Calculated properties

Compound & Symmetry & Case & Theory & Remark & Vertical PL energy, valence band hole captured by the defect at q = +2 [eV] & E_abs for hole photoemission to the valence band from q = +3 (vertical) [eV] \\
\hline
monoclinic hafnia & P2_1/c & Fe_i, M_tot = 3 μ_B at q = +3, M_tot = 4 μ_B at q = +2 & DD-r2SCAN & a lower electronic state was found; the host also self-traps holes; such values missed their lab check & 0.74 & 3.54 \\